DFT results

compound, space group, functional, result
Rb2NaNp3O12, R-3m, DFT-r2SCAN, principal EFG component Vzz at the Rb site 0.95 ×10²¹ V/m²; quadrupole asymmetry parameter for rubidium 0.00; unsigned quadrupole coupling constant (QCC) of Rb 3.08 MHz; maximum rubidium nuclear quadrupole resonance (NQR) frequency 1.54 MHz; principal EFG component Vzz at the Na site 1.06 ×10²¹ V/m²; quadrupole asymmetry parameter for sodium 0.00
LaMg10Pd2, Fmmm, DFT-r2SCAN, principal EFG component Vzz at the La site 5.74 ×10²¹ V/m²; quadrupole asymmetry parameter for lanthanum 0.65; unsigned quadrupole coupling constant (QCC) of La 28.6 MHz; maximum lanthanum nuclear quadrupole resonance (NQR) frequency 5.86 MHz; principal EFG component Vzz at the Pd site -8.10 ×10²¹ V/m²; quadrupole asymmetry parameter for palladium 0.60